We ran GGA-PBE on the Pt_{Pd} defect in HfPd2 (I4/mmm, #139) (1 of 18 replaced) and found that its ΔE_sub is -0.52 eV.